Simulation summary

ωB97M-V without VV10//ωB97X-D3(BJ) gives gaseous SbMe2(NHtBu) (name: (tert-butylamido)dimethylantimony) a molecular dipole moment of 0.86 D.
r²SCAN gives migration of the S interstitial in orthorhombic TiSi (space group Pnma) (highest saddle point on the [010] migration path, S adjacent to 2 Si and 3 Ti) a lower S vibrational frequency ħω normal to the jump path in a rigid host lattice of 41 meV and a higher vibrational energy ħω of S perpendicular to the migration path (host atoms fixed) of 70 meV.
RPBE on r²SCAN+rVV10 geometries gives one Zr atom on a free-standing pristine SnS$_2$ monolayer with the octahedral 1T structure (remark: the same calculation in r2SCAN+rVV10 missed its lab check; may not be converged; a lower state that displaces an atom of the sheet isn't counted) an adsorption energy at the most stable site, relative to the isolated atom (positive = bound) of 5.97 eV.
rev-vdW-DF2 predicts that the Ti(CH$_3$)Cl$_3$ adsorbate on the Si termination of TiSi$_2$(111) (C54 structure) with an existing chlorine adlayer of 10.3 atoms nm⁻² (1.36 nm² of surface per periodic cell) (remark: this method missed its lab check on clean surfaces; the surface itself rearranges; the layer rearranges into a lower form than its reference; it may split as it lands; an adsorbed state may be short-lived; the layer has a lower arrangement that the search missed; may include a further rebuilding of the surface; it binds differently on the clean surface) has a change in adsorption energy relative to the clean surface (positive = weaker binding) of 0.69 eV.